{"compound": "Ca3Ag", "space_group": "P-6m2, no. 187", "method": "PBEsol", "frequency of the lowest Γ-point optical mode (negative values denote imaginary frequencies) [1/cm]": 57.16}